DFT results

HSE06 run on CaLiP (P6_3/mmc) finished: mean atomic volume = 19.2 Å3/atom
HISS run on Cd3Be2SSe4 (R3m) finished: effective mass of electrons = 0.20 m₀
evGW0@r²SCAN run on cadmium carbodiimide (R-3m), +1% biaxial strain parallel to (0001) finished: theoretical Eg (direct) = 4.030 eV
rMS-RPBEl run on Rb2N3I (P4/mbm) finished: mean atomic volume = 31.2 Å3/atom
PBEsol run on ZnCdTi4O10 (Amm2) finished: formation energy = -2.57 eV/atom
r²SCAN+rVV10 run on orthorhombic stannous selenide (Pnma), +1.6% strain along [100], no Poisson relaxation finished: lowest optical phonon frequency at Γ (imaginary shown as negative) = 30.30 cm^-1
PET-MAD-S 1.6 (machine-learned potential) run on HgZnSe2 (Cm) finished: lowest optical phonon frequency at Γ (imaginary shown as negative) = 20.55 cm^-1
LDA run on InGaS2 (Pmn2_1) finished: theoretical bandgap energy = 1.11 eV
HSEsol run on tantalum digermanide (Fddd) (remark: without LO-TO splitting) finished: top zone-centre optical mode = 288 cm^-1
PBEsol run on IrNi2MgB (P4/mmm) finished: bulk modulus = 190 GPa
PBEsol run on CsAgAsCl6 (C2), +0.5% uniaxial strain along [001] (remark: doubtful: the average over energy may be far from the value at the Fermi level itself, and can even change the other way) finished: density of states within about 0.2 eV of the Fermi energy = 0.575 states/eV per atom
SevenNet-l3i5 (machine-learned potential) run on Ni5AlAs (P4/mmm) finished: mean atomic volume = 12.3 Å3/atom